| formula | symmetry | case | theory | remark | surface energy [J/m²] | experiment |
|---|---|---|---|---|---|---|
| cubic Ag | Fm-3m, cubic | (311) face, 12.2 Å film | HISS | doubtful: it includes the strain energy of another functional's geometry | 0.90 | Ag (Fm-3m): mean surface energy 1.1 J/m² (at the melting point) |
| monoclinic V4W5 | C2/m, monoclinic | (010) face, 4.3 Å film | HSE03 | doubtful: it includes the strain energy of another functional's geometry | 3.33 | - |
| Rh4Pt5 | I4/mmm | (100) surface, 8.2 Å film | PET-MAD-S 1.6 (machine-learned potential) | - | 2.38 | - |
| rhombohedral CoPt2Cu2 | R3m, rhombohedral | (11-20) face, 4.0 Å film | EAM (force field) | - | 2.58 | - |
| rhombohedral Ba2Pt6GeAs | R-3m, rhombohedral | (10-10) face, 7.7 Å film | r²SCAN+SOC | doubtful: it includes the strain energy of another functional's geometry | 0.99 | - |
| cubic ordered NbW0.5Mo0.5 | Fm-3m, cubic | (110) face, 4.5 Å film | LDA | doubtful: it includes the strain energy of another functional's geometry | 3.16 | - |
| orthorhombic Sr2PdO4 | Pbam, orthorhombic | (010) face, 4.9 Å film | HSE06 | - | 1.51 | - |
| rhombohedral FrRuF6 | R-3m, rhombohedral | (11-20) face, 4.1 Å film | HSE06 | - | 0.08 | - |
| monoclinic Fe4ZnGa | C2/m, monoclinic | (100) face, 3.5 Å film | HSE06 | doubtful: it includes the strain energy of another functional's geometry | 2.07 | - |
| Ir3Ni | Pmmm | (110) surface, 6.5 Å film | PBEsol | - | 2.59 | - |
| tetragonal PaCl4 | I41/amd, tetragonal | (001) face, 11.2 Å film | PBEsol | - | 0.14 | - |
| hexagonal CaIrSn | P-62m, hexagonal | (10-10) face, 6.2 Å film | MACE-MPA-0 (machine-learned potential) | - | 0.98 | - |